{"formula": "amorphous InGaZnO4 (cooled at 3 K/ps)", "case": "In atom (neighbours O at 2.06, 2.14, 2.17, 2.25, 2.27 and 2.37 Å; nearest metal Zn at 2.96 Å; 5.86 Å from the defect) at an O vacancy holding one H (charge 0; as H on metal; the missing O was bonded to 3 Ga; nearest metals Ga at 1.7 Å, Ga at 1.9 Å, Ga at 2.2 Å, Ga at 3.0 Å and Zn at 3.4 Å)", "xc": "LAK on r2SCAN geometries", "remark": "a learned potential made the glass; this form is never the stable one in HSE06", "s-projected atomic spin population (PAW sphere) [electrons]": 0.001, "atomic p spin population (PAW sphere) [electrons]": 0.002, "on-site d spin population (PAW sphere) [electrons]": 0.001}